Calculated properties

With DFT (r2SCAN), we obtain for FrBrCl (C2/m) (at 1 GPa) a volume of 40 Å³/atom.